First-principles data

Within PBE, AlBN2 (R3m, no. 160) (remark: doubtful) is found to have a hole effective mass mh* harmonically averaged over directions of 0.684 m_0.

InAl2P2As (P3m1, no. 156) was studied in PBEsol, where its hole effective mass mh* harmonically averaged over directions equals 0.224 m_0.